Calculated properties

Crystal; Symmetry; System; Functional; Remark; Energy of substitution [eV]
LiOH; P4/nmm; Pb substituting for Li, under -1% of biaxial strain in the (001) plane, 1 in 8; SCAN; doubtful: it includes the strain energy of another functional's geometry; 6.4
Ti8Si7Ge; #12; substitutional As impurity at the Si site (site 2 of 5), substitution level 1/14; PBEsol; -; 0.0
GaAl3; Cmmm; Ge substituting for Al (next to 8 Al and 4 Ga), 1 in 24; SevenNet-0 (machine-learned potential); -; 0.3
Pd6Ge2Si; P3; Al substituting for Ge (9-fold site), 1 in 6; r²SCAN; doubtful: it includes the strain energy of another functional's geometry; -0.7